Computed values

Q: What does r2SCAN give for the complex formed by hafnium-site magnesium and interstitial fluorine in monoclinic HfO2 [P21/c] (remark: Mg_Hf–F_i can rearrange into a lower defect; F_i can rearrange into a lower defect)?
A: The pair binding energy (positive means attraction) for Mg_{Hf}′′ + F_{i}′ ⇌ (Mg_{Hf}–F_{i})′′′ is -0.04 eV.